DFT results

## BaCuScSe₃ (space group #63)
r2SCAN+rVV10 results
shear modulus of elasticity: 34 GPa
E: 86 GPa

## Hf2Zn3Al (space group R-3m)
r2SCAN meta-GGA results
shear modulus of elasticity: 79 GPa
E: 196 GPa

## Zr₂AlC MAX phase (space group #194)
DFT-LDA results
shear modulus of elasticity: 97 GPa
E: 236 GPa

## HgIn₄P₄S (space group #160)
r2SCAN meta-GGA results
shear modulus of elasticity: 30 GPa
E: 79 GPa

## CaB₂C₆ (space group #38)
r2SCAN+rVV10 results
shear modulus of elasticity: 84 GPa
E: 212 GPa

## Fe5Al6 (space group Immm)
r2SCAN meta-GGA results
shear modulus of elasticity: 79 GPa
E: 198 GPa

## CrTe₅ (space group #10)
r2SCAN+rVV10 results
shear modulus of elasticity: 16 GPa
E: 44 GPa

## La₁₆ZnNi₇Ir₈O₄₈ (space group #2)
r2SCAN+U results
shear modulus of elasticity: 55 GPa
E: 149 GPa

## AlGeSe (space group #166)
r2SCAN meta-GGA results
shear modulus of elasticity: 18 GPa
E: 44 GPa

## Ag (space group Fm-3m)
r2SCAN+rVV10 results
shear modulus of elasticity: 32 GPa
E: 89 GPa
experiment: shear modulus 30.3 GPa (293 K, isotropic aggregate), Young's modulus 76 GPa (fcc, annealed)

## aluminate sodalite Sr₄Al₆O₁₂Se
r2SCAN meta-GGA results
shear modulus of elasticity: 35 GPa
E: 92 GPa

## Sc5Sn (space group Cmmm)
r2SCAN meta-GGA results
shear modulus of elasticity: 40 GPa
E: 99 GPa

## NiCuSnSb (space group #51)
r2SCAN meta-GGA results
shear modulus of elasticity: 46 GPa
E: 119 GPa

## ZrGaGe (space group #63)
r2SCAN meta-GGA results
shear modulus of elasticity: 74 GPa
E: 183 GPa

## BaNi₂Sn₂ (space group #12)
r2SCAN+rVV10 results
shear modulus of elasticity: 26 GPa
E: 67 GPa

## Sc5Co (space group C2/m)
r2SCAN meta-GGA results
shear modulus of elasticity: 38 GPa
E: 95 GPa